Computed values

A surface Zn atom (bonded to 3 O, and to Cl of the adsorbate; 0.1 Å below the adsorbate-free surface's top heavy atom) beside the adsorbed product of the step TiCl3* → TiCl2* + Cl* (earlier: TiCl4 dissociates at its bond to Cl) on unfunctionalized (10-10) face of ZnO in the wurtzite structure (θ = 0.75 nm⁻²) was studied in r2SCAN on r2SCAN+rVV10 geometries (remark: the product may have lower forms), where its initial-state Bader charge of Zn (no core hole) equals 1.26 e and its atoms-in-molecules (AIM) charge on Zn with the core vacancy present and its charge counted equals 1.82 e.